Computed values

With r2SCAN+rVV10, we obtain for a neutral vacant Ag site (Va_Ag) in Ag2GeTeS2 (#9) a total magnetic moment difference (cell with one vacancy minus perfect cell) of 0.00 μB.

Calculations on a neutral vacant vanadium site (Va_V) in V4MgO9 (#85) with r2SCAN+U yield a total magnetic moment difference (cell with one vacancy minus perfect cell) of 3 μB.

With r2SCAN+U, we obtain for a neutral vacant vanadium site (Va_V) in VIrO5 (#62) a total magnetic moment difference (cell with one vacancy minus perfect cell) of 1.88 μB.

With r2SCAN+rVV10, we obtain for a neutral Te vacancy in InGeTe (R-3m) a total magnetic moment difference (cell with one vacancy minus perfect cell) of 0.00 μB.